Simulation summary

When the initial uptake of MoF6 after the inhibitor 3-hexyne (100 Pa; a layer with a one-molecule gap in each cell wherever it stays) on uncovered W(110) vs. NH2/NH-terminated amorphous Si3N4 (4.3 and 4.3 per nm² respectively) (precursor partial pressure 10 Pa) is calculated with transition-state theory on r2SCAN+rVV10 (no better than guessing on published processes) (remark: this method missed its lab check on sticking probabilities; first steps on ideal surfaces, not a film's selectivity; one patch of a glass that a learned potential made; the slab has a lower form; this approach missed its lab check on selectivity; uptake on W(110) may be too high), the log10 of the uptake rate on W(110) over that on Si3N4 (250 °C) is 0.2, the log10 of the uptake rate on W(110) over that on Si3N4 (400 °C) is 1.0 and the log10 of the uptake rate on W(110) over that on Si3N4 (550 °C) is 1.7.